First-principles data

crystal; system; method; remark; thermodynamic threshold energy at 0 K [eV]
gas-phase dissociative electron attachment e⁻ + Te(OH)(OiPr) → Te(OiPr)⁻ + OH; -; CCSD(T)//ωB97X-D3(BJ); not checked against measurements; 1.01
gas-phase dissociative electron attachment e⁻ + AlMe(NH2)2 → AlMe(NH2)⁻ + NH2; -; B2GP-PLYP-D3(BJ)//ωB97X-D3(BJ); not checked against measurements; 3.73
gas-phase dissociative electron attachment e⁻ + ReO2(NMe2) → ReO(NMe2)⁻ + O; -; ωB97M-V//ωB97X-D3(BJ); not checked against measurements; 5.87
gas-phase electron-impact dissociative ionization TiHF2 + e⁻ → F⁺ + TiHF + 2e⁻; -; r²SCAN-D4//ωB97X-D3(BJ); not checked against measurements; 23.99
gas-phase dissociative ionization e⁻ + B(OEt) → B + OEt⁺ (rearranged) + 2 e⁻; -; PBE0-D3(BJ)//ωB97X-D3(BJ); not checked against measurements; 12.49
gas-phase dissociative ionization e⁻ + SnCl2(PMe3) → SnCl(PMe3)⁺ + Cl + 2 e⁻; -; B2GP-PLYP-D3(BJ)//ωB97X-D3(BJ); not checked against measurements; 9.87
O-atom loss on electron ionization of gaseous NbO2(OH) (products: NbO(OH)⁺ + O + 2 e⁻); -; r²SCAN-D4//ωB97X-D3(BJ); not checked against measurements; 14.17
the gas-phase dissociative electron attachment e⁻ + tmeda → (CH3)2NCH2CH2N(CH2)CH3 + H⁻; parent molecule: tetramethylethylenediamine; PBE0-D3(BJ)//ωB97X-D3(BJ); not checked against measurements; 3.12